{"formula": "Ga3Ni2Ca2", "sg": "C2/m", "xc": "MACE-MPA-0 (machine-learned potential)", "remark": "without LO-TO splitting", "highest optical phonon frequency at Γ [cm-1]": 222}
{"formula": "TiZrTe6", "sg": "P-1", "xc": "HSE06+D3(BJ)", "DOS within ~0.4 eV of E_F [states/eV per atom]": 0.234}
{"formula": "Fe4MoHf", "sg": "F-43m", "case": "Sc_Hf center, substitution level 1/4", "xc": "GGA-PBEsol", "DOS within ~0.4 eV of E_F [states/eV per atom]": 1.385, "spin polarisation in the vicinity of the Fermi level [%]": -2.74, "largest local spin magnetic moment μ_spin [Bohr magnetons]": 1.251}
{"formula": "LuNiPb", "sg": "P-62m", "xc": "GGA-PBEsol", "volume [A^3/atom]": 19.4}
{"formula": "La3PAs2", "sg": "Immm", "xc": "PET-OMat-S (machine-learned potential)", "volume [A^3/atom]": 29.0}
{"formula": "LaPdSb2", "sg": "P4/nmm", "case": "(100) surface, 9.0 Å film", "xc": "GGA-PBEsol", "average nearest-neighbor distance [Å]": 2.812, "distance between the top and bottom atomic planes of the slab [Å]": 7.406, "shortest interatomic distance [Å]": 2.611}
{"formula": "Zn3Cd3Mg2S8", "sg": "Pm", "case": "Vac_Cd× center (site 1 of 3), 32-atom cell, chemical potentials of the pure elements", "xc": "r2SCAN+D3(BJ)", "formation energy E_f [eV]": 4.51}
{"formula": "Ga4NiSc", "sg": "P2_1/m", "case": "Pb_Ga center (2-fold site), substitution level 1/16", "xc": "r²SCAN", "cell length a [Å]": 4.015, "unit-cell edge length b [Å]": 6.609, "length of lattice vector c [Å]": 7.640, "mean dopant–nearest-neighbour distance [Å]": 2.526, "volume change per atom [%]": 3.333}
{"formula": "tetragonal WO3", "sg": "P4/nmm", "case": "Er_W center, dopant: Er, 12.5%", "xc": "DD-r2SCANH", "remark": "doubtful", "total spin moment m_s of the cell [Bohr magnetons]": 5.5, "largest local spin magnetic moment μ_spin [Bohr magnetons]": 3.403}
{"formula": "WMo2Al8", "sg": "C2/m", "xc": "MACE-MPA-0 (machine-learned potential)", "lowest ω_opt(Γ) (< 0 if imaginary) [cm-1]": 106.3}
{"formula": "Sc5CoAg4", "sg": "P4/mmm", "case": "(110) surface, 6.9 Å film", "xc": "HSE06", "DOS within ~0.2 eV of E_F [states/eV per atom]": 0.617, "largest local spin magnetic moment μ_spin [Bohr magnetons]": 1.786}
{"formula": "HfCoSn", "sg": "P-62c", "case": "neutral Sn-on-Co antisite (10-fold site), 36-atom cell", "xc": "r²SCAN", "average outward displacement of the defect's nearest neighbors [Å]": 0.145, "largest displacement of a host atom [Å]": 0.281}
{"formula": "In4RbI5", "sg": "I4/m", "xc": "r²SCAN", "volume [A^3/atom]": 44.1}
{"formula": "SnGeSTe", "sg": "Pm", "xc": "HISS", "calculated lowest direct band-gap energy E_dir [eV]": 1.224, "m_h* (harmonic average over directions) [m_0]": 0.248}
{"formula": "Ti6Hf2C5", "sg": "Cm", "case": "Vac_Hf× center (3-fold site), 26-atom cell, chemical potentials of the pure elements", "xc": "r²SCAN", "formation energy E_f [eV]": 4.25}
{"formula": "Al3Ga2RuSc3", "sg": "P-62m", "xc": "PET-MAD-S 1.6 (machine-learned potential)", "volume [A^3/atom]": 17.5}
{"formula": "MoTaS2Te2", "sg": "Pm", "case": "atomically thin sheet, 2-layer-thick film", "xc": "r2SCAN+rVV10", "average nearest-neighbor distance [Å]": 2.528, "thickness excluding van der Waals radii [Å]": 10.60, "mean spacing of neighbouring layers [Å]": 7.066}
{"formula": "8H polytype of CdI2", "sg": "P3m1", "case": "Se_I center (site 2 of 8), substitution level 1/24", "xc": "r2SCAN+D3(BJ)", "total spin moment m_s of the cell [Bohr magnetons]": 1, "largest local spin magnetic moment μ_spin [Bohr magnetons]": 0.564}
{"formula": "NbRu2Al", "sg": "Fm-3m", "case": "Ag substituting for Al, 1 in 8", "xc": "r²SCAN", "substitution energy E_sub [eV]": 3.60}
{"formula": "InCuGe2O6", "sg": "R3", "xc": "GGA-PBEsol", "DOS within ~0.4 eV of E_F [states/eV per atom]": 0.677}
{"formula": "V5S4", "sg": "I4/m", "case": "(101)-oriented surface, 8.8 Å slab", "xc": "HSE06", "DOS within ~0.2 eV of E_F [states/eV per atom]": 0.359}
{"formula": "Fe3AlSi2", "sg": "P4/mmm", "case": "(110) surface, 5.8 Å film", "xc": "PBEsol+DMFT", "calculated E_gap [eV]": 0.00}
{"formula": "Al3MoNb12", "sg": "Pmmm", "case": "Vac_Al× center (site 1 of 2), simulation box of 32 atoms", "xc": "HISS", "DOS within ~0.4 eV of E_F [states/eV per atom]": 0.764}
{"formula": "CaZn3RuO6", "sg": "R-3c", "xc": "HSE06", "total magnetic moment per atom [μB/atom]": 0.18}